Calculated properties

1. Al-site Sn at the symmetric tilt grain boundary with (112) boundary plane and [1-10] tilt axis in θ-CuAl2, substituted for Al where the boundary is most open, one solute atom per 0.83 nm² of grain boundary: DFT-r2SCAN (remark: not checked against measurements) E_seg vs. substitutional solute in bulk CuAl2 (E_seg < 0: segregation favored) -0.29 eV
2. P substituting for Cu at the metastable form of the coincidence interface of Al-terminated θ-CuAl2(001) with N-terminated WC-type TaN(0001), areal solute density 1/1.08 nm⁻², commensurate 3:15 surface cells, θ = 15°, ε(TaN) = 0.1%, -3.7%: DFT-r2SCAN (remark: not checked against measurements; an idealized interface, with no sites tried inside the TaN; the clean interface may be only metastable; a lower structure may exist) E_seg at the most stable segregation site, relative to a substitutional site in bulk CuAl2 (negative if bound) -1.10 eV